- rhodochrosite (manganese carbonate) (R-3c): r²SCAN unit-cell parameter a 4.774 Å, c lattice constant 15.52 Å, crystallographic density D$_x$ 3.739 g/cm^3, mean distance to the closest neighbouring atom 1.470 Å [measured: a = 4.769, c = 15.654 Å (rhodochrosite, natural crystal, about 91 mol% MnCO3 with Fe, Mg, Ca), density = 3.6992 g/cm³ (rhodochrosite, 299 K, X-ray)]